* Ni2CoNb (P4/mmm, No. 123): r2SCAN DOS at EF 0.15 per eV per atom
* La3SbN (P6_3/mmc, No. 194): r²SCAN+rVV10 La-5d N(EF) per eV per La atom 0.78, La-4f N(EF) per eV per La atom 0.094, Sb-5s N(EF) per eV per Sb atom 0.010, Sb-5p N(EF) per eV per Sb atom 0.10, N-2p N(EF) per eV per N atom 0.077
* Y8CN3S4 (R-3m, No. 166): r2SCAN ε2 at 0.5 eV excluding the intraband (Drude) term 1.2, ε2 at 0.75 eV excluding the intraband (Drude) term 0.69, ε2 at 1 eV excluding the intraband (Drude) term 1.7, ε2 at 1.25 eV excluding the intraband (Drude) term 3.3, ε2 at 1.5 eV excluding the intraband (Drude) term 3.1, ε2 at 2 eV excluding the intraband (Drude) term 2.0
* GaF3 (Cmcm, No. 63): r2SCAN single-crystal elastic constant C44 29.5 GPa, single-crystal elastic constant C55 28.7 GPa, single-crystal elastic constant C66 58.9 GPa
* BaRhSn (P4/nmm): r2SCAN width of the photon-energy range with hyperbolic dispersion 0.00 eV, interband ε2 averaged over 800–2500 nm 16
* La6SbSe3S2 (C2/m, No. 12): r²SCAN+rVV10 distance between the nearest lanthanum and sulfur atoms 2.94 Å, distance between the nearest lanthanum and selenium atoms 2.99 Å, distance between the nearest lanthanum and antimony atoms 3.11 Å
* FeCrTi (Amm2, No. 38): HSE06 computed E_gap 0.00 eV
* ZnAg2Y6 (Immm, No. 71): r2SCAN mean Bader atomic volume of yttrium 23.4 Å^3, mean Bader atomic volume of silver 33.2 Å^3, mean Bader atomic volume of zinc 38.5 Å^3
* Sn2Ni3Sc2 (R3m, No. 160): r2SCAN ΔEf -0.61 eV/atom
* V8TaZr3 (R3m, No. 160): r2SCAN saturation magnetization 0.16 T, spin polarization P at the Fermi energy -9 %
* PuNpK2O6 (Fm-3m, No. 225): r2SCAN electron DOS effective mass 4.4 m_0, effective density of states in the conduction band at room temperature 2.3e+20 cm^-3, energy of the next same-spin conduction band above the lowest conduction band 0.03 eV, mh* 28 m_0, valence band DOS mass 15 m_0, effective density of states at the valence band edge at room temperature 1.4e+21 cm^-3
* Mn2CuO5 (Cc, No. 9): r²SCAN+U atomic volume 9.7 Å3/atom